an O vacancy with added H near the interface of amorphous SiO2 on β-Ga2O3(-201), 1.0 Å into the β-Ga2O3 from interface 1 / TASK (remark: one site in one model; the passivant doesn't stay bonded at the defect; a nearby site is lower; a lower state of another sort isn't counted; includes a wider rearrangement of the stack; its depth differs with its charge; the same calculation in HSE06 missed its lab check) / transition level above valence band of β-Ga2O3 (+3/+1) 1.72 eV
polar orthorhombic (Pca21) HfO2 with Gd on 6.25% of the cation sites and compensating vacancies on 1.56% of the O sites, clamped to the polar phase's (111) plane at -2% biaxial strain, in its own lowest orientation, one quasi-random Hf30Gd2O63 cell / DFT-r2SCAN (remark: not checked against measurements) / energy relative to the polar Pca21 film -0.6 meV per formula unit